At the r²SCAN + Landauer transport level, O at the Σ3 (111)[1-10] symmetric tilt grain boundary in bcc W (interstitial, 1.44 solute atoms per nm²) (remark: this method missed its lab check on pure metals' clean boundaries; may not be converged) shows a ΔRA relative to the clean boundary of -0.12 fΩ m², a RA product of 1.35 fΩ m², an average reflection probability R of 53.3 % and a Landauer–Büttiker conductance per unit area of 0.3956 ×10¹⁵ S/m².
According to PBEsol + Landauer transport, Al at the Σ9 symmetric tilt GB in bcc Mo with boundary plane (114) and tilt axis [1-10] (replacing Mo, 1.19 solute atoms per nm²) (remark: the same calculation in r2SCAN missed its lab check on pure metals' clean boundaries; may not be converged) has a ΔRA relative to the clean boundary of -0.013 fΩ m², a RA product of 0.826 fΩ m², an average reflection probability R of 51.2 % and a Landauer–Büttiker conductance per unit area of 0.6199 ×10¹⁵ S/m².
According to r²SCAN + Landauer transport, Ta impurity at the hcp Ru (11-22)[1-100] symmetric tilt GB (replacing Ru, 1.06 solute atoms per nm²) (remark: this method missed its lab check on pure metals' clean boundaries; may not be converged) has a ΔRA relative to the clean boundary of 0.061 fΩ m², a RA product of 0.453 fΩ m², an average reflection probability R of 43.2 % and a Landauer–Büttiker conductance per unit area of 0.9544 ×10¹⁵ S/m².
According to r²SCAN + Landauer transport, Mo occupying Ru sites at a symmetric tilt boundary in CsCl-type RuAl (Σ = 5, boundary plane (310), tilt axis [001]) (areal solute density 3.55 atoms/nm²) (remark: this method missed its lab check on pure metals' clean boundaries; may not be converged) has a ΔRA relative to the clean boundary of 0.47 fΩ m², a RA product of 2.87 fΩ m², an average reflection probability R of 78.9 % and a Landauer–Büttiker conductance per unit area of 0.2754 ×10¹⁵ S/m².
At the PBEsol + Landauer transport level, the F impurity in a Σ3 [1-10](112) symmetric tilt boundary of FCC Rh (replacing Rh, 5.65 solute atoms per nm²) (remark: the same calculation in r2SCAN missed its lab check on pure metals' clean boundaries; may not be converged) shows a ΔRA relative to the clean boundary of 0.241 fΩ m², a RA product of 0.627 fΩ m², an average reflection probability R of 59.0 % and a Landauer–Büttiker conductance per unit area of 0.9412 ×10¹⁵ S/m².
At the PBEsol+SOC + Landauer transport level, the fcc Ir Σ9 (221)[1-10] symmetrical tilt grain boundary containing B (interstitial, 2.25 solute atoms/nm²) (remark: the same calculation in r2SCAN missed its lab check on pure metals' clean boundaries; may not be converged) shows a ΔRA relative to the clean boundary of 0.025 fΩ m², a RA product of 0.697 fΩ m², an average reflection probability R of 56.6 % and a Landauer–Büttiker conductance per unit area of 0.8124 ×10¹⁵ S/m².
At the PBEsol + Landauer transport level, Mg_Co substitution at the Σ11 (113)[1-10] STGB in CaF2-type CoSi2 (areal solute density 2.13 atoms/nm²) (remark: the same calculation in r2SCAN missed its lab check on pure metals' clean boundaries; may not be converged) shows a ΔRA relative to the clean boundary of -0.26 fΩ m², a RA product of 1.61 fΩ m², an average reflection probability R of 56.6 % and a Landauer–Büttiker conductance per unit area of 0.3511 ×10¹⁵ S/m².
According to PBEsol + Landauer transport, the H interstitial at the Σ5 (210)[001] symmetric tilt GB of L12 Al3Sc (areal solute density 2.68 atoms/nm²) (remark: the same calculation in r2SCAN missed its lab check on pure metals' clean boundaries; may not be converged) has a ΔRA relative to the clean boundary of 0.22 fΩ m², a RA product of 1.70 fΩ m², an average reflection probability R of 49.6 % and a Landauer–Büttiker conductance per unit area of 0.2917 ×10¹⁵ S/m².
According to r²SCAN + Landauer transport, Si on the Ni site at the (110) twin boundary in MnP-type NiSi (areal solute density 2.94 atoms/nm²) (remark: this method missed its lab check on pure metals' clean boundaries; may not be converged) has a ΔRA relative to the clean boundary of 0.14 fΩ m², a RA product of 1.31 fΩ m², an average reflection probability R of 44.1 % and a Landauer–Büttiker conductance per unit area of 0.3380 ×10¹⁵ S/m².
At the r²SCAN + Landauer transport level, Mg substituting for Al at the Σ3 (112)[1-10] symmetric tilt grain boundary in CsCl-type NiAl (4.98 solute atoms per nm²) (remark: this method missed its lab check on pure metals' clean boundaries; may not be converged) shows a ΔRA relative to the clean boundary of 0.081 fΩ m², a RA product of 0.372 fΩ m², an average reflection probability R of 28.0 % and a Landauer–Büttiker conductance per unit area of 0.7540 ×10¹⁵ S/m².
At the LAK + Landauer transport level, the fcc Cu Σ9 (221)[1-10] symmetrical tilt grain boundary containing N (interstitial, 5.21 solute atoms/nm²) (remark: the same calculation in r2SCAN missed its lab check on pure metals' clean boundaries) shows a ΔRA relative to the clean boundary of 0.55 fΩ m², a RA product of 0.804 fΩ m², an average reflection probability R of 47.8 % and a Landauer–Büttiker conductance per unit area of 0.5943 ×10¹⁵ S/m².